DFT results

formula & symmetry & case & theory & remark & isotropic ¹³⁹La hyperfine coupling a [MHz] & axial ¹³⁹La hyperfine coupling b (A∥ = a + 2b) [MHz] \\
\hline
hexagonal lanthana & - & zinc substitutional on lanthanum (Zn$_{\mathrm{La}}$), charge +1, spin 1, about Cs symmetry, nucleus: La with 7 O at 2.30 to 2.70 Å, 2.7 Å from the atom with the most spin, mean of 2 alike & HSE06 hybrid DFT & a lower, rearranged state exists; the isotropic part lacks core polarization & -4.46 & 12.7 \\
hafnium silicate (HfSiO$_4$) & I4$_1$/amd & lanthanum substitutional on hafnium neighboring the hydrogen interstitial (La$_{\mathrm{Hf}}$–H$_{\mathrm{i}}$), charge +2, spin 1, about C1 symmetry, nucleus: La with 8 O at 2.33 to 2.47 Å and 1 H at 2.65 Å, part of the defect, 4.78 Å from the atom with the most spin & DD-PBE0 on HSE06 geometries & the defect's images may have set the spin's place; the isotropic part lacks core polarization & 17.4 & -3.07 \\